Simulation summary

[mBEEF] triclinic RbScC2S2O4 (space group P-1) (remark: doubtful: it includes the strain energy of another functional's geometry): enthalpy of mixing ΔH_mix from the R-3 end members RbScC2O6 and RbScC2S6 = 22.04 meV/atom